First-principles data

| Compound | Case | Method | Remark | Result |
|---|---|---|---|---|
| amorphous InGaZnO4 with 6.9 OH groups/nm² | surface Ga atom (bonded to 3 O, and to N of the adsorbate; 1.5 Å below the adsorbate-free surface's top heavy atom) beside the adsorbed product of the step O-SnMe(NMe2)2* + H2O → O-SnMe(NMe2)(OH)* + HNMe2 (earlier: SnMe(NMe2)3 binds at O-H and loses NMe2 as HNMe2), surface coverage 0.86 nm⁻² | PBEsol ΔSCF on r2SCAN+rVV10 geometries | its lab check passed, but had no case like this; one small patch, and a learned potential made the glass; the surface is metastable, as it has a lower form; the product may have lower forms | core-level Ga 2p3/2 binding-energy shift (relative to the substrate's own line) 0.54 eV |
| clean β-Ga2O3(010) surface | surface Ga atom (bonded to 3 O, and to F of the adsorbate; 0.3 Å below the adsorbate-free surface's top heavy atom; one of 2 alike) beside reacted SiF4 (split into F3Si (on Ga and O) and F (on Ga)), surface coverage 0.73 nm⁻² | PBEsol ΔSCF on r2SCAN+rVV10 geometries | its lab check passed, but had no case like this; the surface is metastable, as it has a lower form; other products may be lower | core-level Ga 2p3/2 binding-energy shift (relative to the substrate's own line) 0.49 eV |
| hydroxylated anatase TiO2(001) at a terminal OH coverage of 4.7 nm⁻² | Ga atom (bonded to 3 C, and to O of the surface) of intact adsorbed GaMe3, surface coverage 0.78 nm⁻² | HSE06 ΔSCF on r2SCAN+rVV10 geometries | not checked against measurements; the real surface's full reconstruction is left out | core-level Ga 2p3/2 binding-energy shift (relative to Ga bonded to 3 C in gaseous GaMe3) -1.62 eV |
| bare GaN(10-10) surface | surface Ga atom (bonded to 4 N, and to Al of the adsorbate; 1.2 Å below the adsorbate-free surface's top heavy atom) beside intact adsorbed AlCl3, surface coverage 1.01 nm⁻² | PBEsol ΔSCF on r2SCAN+rVV10 geometries | its lab check passed, but had no case like this; at best metastable, as a reacted form is lower | core-level Ga 2p3/2 binding-energy shift (relative to the substrate's own line) 0.20 eV |